1. Na2AcYS4 (space group P2/m): r2SCAN (remark: doubtful) effective mass of electrons 0.59 m_0
2. CsF6KPb (space group P3m1): TPSS effective mass of electrons 1.03 m_0
3. lithium cesium sulfate (space group F-43m): r2SCAN effective mass of electrons 0.60 m_0
4. BaGaOP (space group P3m1): PBEsol+D3(BJ) effective mass of electrons 0.29 m_0
5. HfPtSe6Zr (space group Cm): TASK effective mass of electrons 1.17 m_0
6. C4Sn3Ti (space group R3m): PBEsol (remark: doubtful) effective mass of electrons 0.59 m_0
7. PRb3Se4 (space group I-43m): r2SCAN effective mass of electrons 0.78 m_0
8. TiSi2C3 (space group P63mc): r2SCAN effective mass of electrons 0.84 m_0
9. ordered CsNa0.5Li0.5MnTe2 (space group C222): PBEsol+U (remark: not the ground state) effective mass of electrons 0.18 m_0
10. Cs3NbSe3Te (space group R3m): HSE06 effective mass of electrons 1.07 m_0
11. ordered Ba0.5Sr0.25Ca0.25Se (space group Cmmm): SCAN+rVV10 (remark: doubtful) effective mass of electrons 0.41 m_0
12. AlCdInO4 (space group Imma): PBEsol effective mass of electrons 0.22 m_0
13. Br3ClF4Rb2Sc2 (space group I4mm): HSE06 (remark: doubtful) effective mass of electrons 3.24 m_0
14. ordered TiPtGe0.5Si0.5 (space group P-4m2): mTASK (remark: doubtful) effective mass of electrons 0.59 m_0
15. Al3AsSb2 (space group P3m1): PBEsol effective mass of electrons 0.10 m_0
16. PbSi5C6 (space group Pmm2): r2SCAN+rVV10 (remark: doubtful) effective mass of electrons 0.39 m_0